Computed values

| formula | space group | case | theory | remark | result |
|---|---|---|---|---|---|
| Si | Fd-3m | in shear on (110) along [001], other stresses relaxed | GGA-PBEsol | - | true shear stress at a shear strain of 21% 13.6 GPa; true shear stress at a shear strain of 24.5% 14.9 GPa; true shear stress at a shear strain of 28% 15.3 GPa; true shear stress at a shear strain of 29.8% 15.1 GPa; true shear stress at a shear strain of 31.5% 14.7 GPa |
| AlN | P63mc | wurtzite structure, in shear on (11-20) along [0001], other stresses relaxed | r2SCAN meta-GGA | past the first instability in r2SCAN | true shear stress at a shear strain of 28% 28.7 GPa; true shear stress at a shear strain of 31.5% 28.1 GPa; true shear stress at a shear strain of 35% -12.4 GPa |